| formula | symmetry | case | functional | result | experimental value |
|---|---|---|---|---|---|
| Mg$_{3}$CuAl$_{3}$Si$_{2}$ | P3m1 | - | r2SCAN meta-GGA | volume 18.7 Å³/atom | - |
| Li$_{6}$BeO$_{4}$ | P4$_{2}$/nmc | - | HSE06 hybrid DFT | calculated least direct gap 7.15 eV | - |
| Sr$_{2}$PdO$_{3}$ | Immm | - | r2SCAN meta-GGA | density 6.05 g/cm³; energy above competing phases -39 meV/atom; cohesive energy 4.98 eV/atom | density = 6.06 g/cm³ (X-ray density, X-ray powder diffraction) |
| Cu$_{2}$AlBS$_{4}$ | I$\bar{4}$ | temperature: 300 | Boltzmann equation in r2SCAN | mean lattice thermal conductivity in r2SCAN at 300 K 7.3 W/(m K); lattice thermal conductivity in its worst direction at 300 K by the Boltzmann equation in r2SCAN 6.75 W/(m K); ratio of the best direction's lattice thermal conductivity to the worst's at 300 K by the Boltzmann equation in r2SCAN 1.23; mean width of the phonons, as a share of their frequency, at 300 K by the Boltzmann equation in r2SCAN 2.0 %; share of the lattice thermal conductivity that is tunnelling between modes at 300 K by the Boltzmann equation in r2SCAN 2 % | - |
| BaLa2Ti3O10 | Cmcm | - | r2SCAN meta-GGA | volume 13.3 Å³/atom | - |
| Li2AuI3 | P-42m | - | r2SCAN+rVV10 | energy of formation -0.90 eV/atom | - |
| 2H-MoTe2 | P63/mmc | - | rev-vdW-DF2 | density 7.66 g/cm³; energy above competing phases -77 meV/atom | density = 7.7 g/cm³ (hexagonal, 298 K) |
| Cs$_{2}$ZrSnTe$_{4}$ | C2/c | - | r2SCAN+rVV10 | energy of formation -0.98 eV/atom | - |